Formula, Space group, Case, Functional, Remark, Result
the reaction RhCl(PF3)2* + AlH3* → Rh(PF3)2* + AlH3Cl* on Rh(111), -, -, RPBE//rev-vdW-DF2, -, E_a relative to separately adsorbed reactants 0.33 eV
bare TiN(100), -, "reaction [C4H9O3P]H* + RuO4 → [C4H9O3P]ORuO2(OH)* at a full inhibitor layer of butylphosphonic acid (bound by BuPO3H2 → PC4H10O3* + ½ H2; 5.6 per nm²), 1.78 nm² cell", rev-vdW-DF2//r2SCAN+rVV10, not checked against measurements; its electronic state is in doubt, energy change of reaction from isolated reactants to adsorbed products -1.20 eV
"loss of one H atom from adsorbed CH2C(C)CH2 to the Ru(0001) surface, leaving CH2C(C)CH* and H*", -, -, RPBE//rev-vdW-DF2, not checked against measurements, ΔE of reaction with adsorbates at infinite separation 0.19 eV
HfSiO4, I41/amd, "vacancy of Hf, net spin 0 μB at charge -2 and 1 μB at charge -3", DFT-HSE06, a lower electronic state was found; one charge is never the lowest (negative U); such energies were too low in their lab check, "vertical emission energy for radiative capture of an electron by the defect in charge state -2 0.17 eV; vertical excitation energy from the VBM to the defect level, initial charge state -2 7.08 eV"
gas-phase reaction CH3NC(CH3)NCH2 → CH3NCCH2 + CH2NH, -, -, r2SCAN+rVV10//PBE0-D3(BJ), the same calculation in ωB97M-V missed its lab check on main-group barriers, activation enthalpy at 298 K (one step) 277.9 kJ mol⁻¹
a-In2O3, -, "O atom (bonded to 3 In; 2.73 Å from the defect) at interstitial H (charge -1; as H on metal; nearest metals In at 1.9 Å, In at 2.0 Å, In at 2.9 Å, In at 3.1 Å and In at 3.1 Å)", DFT-r2SCAN, such values missed their lab check; a learned potential made the glass; usually not the lowest form at this charge, C_Q(¹⁷O) 3.35 MHz; quadrupole asymmetry parameter η 0.83
an isolated pair of neutral Zr and Ru atoms, -, "lowest electronic state found, spin-unrestricted", scalar-relativistic PBE0, unlike r2SCAN's, number of unpaired electrons (n_α − n_β) at r = 0.5 Å 0.00; number of unpaired electrons (n_α − n_β) at r = 0.7 Å 0.00
amorphous Si3N4 slab terminated by F (4.3 per nm²) and NH (4.3 per nm²), -, "reaction Ru(tmm)(CO)3 → RuC7H6O3* (in which the surface's Si-N bond parts; Ru(tmm)(CO)3 = tricarbonyl(trimethylenemethane)ruthenium), A = 1.16 nm², P = 10 Pa", transition-state theory on ωB97M-V//r2SCAN+rVV10, "r2SCAN+rVV10 missed its lab check on sticking probabilities; its edge-sharing tetrahedra may be unusually reactive; one patch of a glass that a learned potential made; the product can fall back, so it assumes a further step that takes 1 s; the slab has a lower form; with estimated vibrations", "log₁₀ of the net reaction rate per surface site (s⁻¹) at 150 °C, side reactions ignored -19.3; log₁₀ of the net reaction rate per surface site (s⁻¹) at 250 °C, side reactions ignored -15.8; log₁₀ of the net reaction rate per surface site (s⁻¹) at 350 °C, side reactions ignored -14.0; log₁₀ of the net reaction rate per surface site (s⁻¹) at 450 °C, side reactions ignored -13.8"
P2 on the Si-terminated (10-12) surface of NbSi2, -, -, rev-vdW-DF2, the surface itself rearranges, "d(P_ads–Si_surf), shortest 2.29 Å; d(P_ads–Nb_surf), shortest 2.53 Å; intra-adsorbate P–P bond length 2.28 Å"
stack of monoclinic HfO2(001) between TiN(111) electrodes, -, interface ID: 1, DFT-PBEsol, one small model of the interface; the same calculation in HSE06 failed its lab check on electron barriers, valence band offset between the electrode Fermi level and the oxide VBM 3.63 eV
INT2 for aqueous HF-assisted Si–N hydrolysis of the Si3N4 model cluster Si(NHSiH3)2F-NHSiH3, -, "3 further explicit waters, etchant at 1 mol/L, associative path; at this point: adduct", ωB97M-V/SMD//B3LYP-D4, -, Wiberg bond order (WBO) of the silicon–nitrogen bond to the leaving group 0.76; IAO atomic charge at the Si centre 1.79 e; IAO atomic charge on the departing N atom -1.18 e; Wiberg bond index of the newly formed Si–O bond 0.72
N(ads) on Ir(211) predosed with F to 11.0 atoms per nm², -, periodic surface cell of 1.09 square nanometres, RPBE//rev-vdW-DF2, "the same calculation in rev-vdW-DF2 missed its lab check on clean surfaces; the layer rearranges into a higher form than its reference, and a lower one may exist", formation energy relative to NH3(g) and H2(g) 2.12 eV; adsorption energy difference from the bare surface (positive if weaker) 1.65 eV
the gas-phase reaction SnH2Me2 → SnHMe2 + H, -, -, PBE0-D3(BJ), -, BDE_298 307.9 kJ mol⁻¹; reaction entropy at 298 K and 1 bar 123 J/(mol K)
isolated Co adatom on single-layer MoTe2, -, -, rev-vdW-DF2, "the same calculation in r2SCAN+rVV10 missed its lab check on barriers; the adatom is metastable, as it's lower once it enters or rearranges the surface; assumes that the spin changes freely along the path", hopping diffusion barrier E_hop along the lowest-barrier direction 1.103 eV
bulk Si (Fd-3m) containing C_Si defects at a site fraction of 1.56% (7.7×10²⁰ cm⁻³), -, "periodic neutral impurities, r2SCAN lattice of the undoped host", DFT-r2SCAN, not checked against measurements, theoretical strain-only band gap change ΔE_g on doping -0.032 eV
AlCl3/InP(110) adsorption system with a bare substrate, -, "coverage 0.68 × 10¹⁴ cm⁻², molecular state", RPBE-D3//r2SCAN+rVV10, the same calculation in r2SCAN+rVV10 missed its lab check, adsorption energy with respect to 1/2 Al2Cl6(g) -1.46 eV